Simulation summary

Formula, Symmetry, Case, Method, Remark, "Lowest principal value of the elastic dipole difference, saddle point minus orientation-averaged ground state (positive = expansive) [eV]", Intermediate principal value of the saddle-point elastic dipole tensor relative to the orientation-averaged ground state (positive = expansive) [eV], "Highest principal value of the activation elastic dipole tensor (saddle point minus orientation-averaged ground state, positive for expansion) [eV]"
4H-SiC, P63mc, "Be migration by the interstitial mechanism, path: the lowest for long-range travel within one plane, charge +2", hybrid DFT (HSE06), not checked against measurements, -0.4, 2.5, 8.9